BSE on r2SCAN run on HoPO4 (space group I41/amd) finished: P K-edge XLD = 0.75 Mb, redshift of the first phosphorus K-edge peak from the conduction band onset by the Bethe-Salpeter equation = 1.9 eV
BSE on r2SCAN run on ZnGe(PO4)2 (space group C2/m) finished: P K-edge XLD = 0.87 Mb, redshift of the first phosphorus K-edge peak from the conduction band onset by the Bethe-Salpeter equation = -1.4 eV
BSE on r2SCAN run on K2BaCdP2 (space group Pmc21) finished: P K-edge XLD = 0.25 Mb, redshift of the first phosphorus K-edge peak from the conduction band onset by the Bethe-Salpeter equation = -1.1 eV
BSE on r2SCAN run on c-Na₃PSe₄ finished: P K-edge XLD = 0.00 Mb, redshift of the first phosphorus K-edge peak from the conduction band onset by the Bethe-Salpeter equation = 0.3 eV
BSE on r2SCAN run on K2PdP2 (space group Cmcm) finished: P K-edge XLD = 0.20 Mb, redshift of the first phosphorus K-edge peak from the conduction band onset by the Bethe-Salpeter equation = 1.0 eV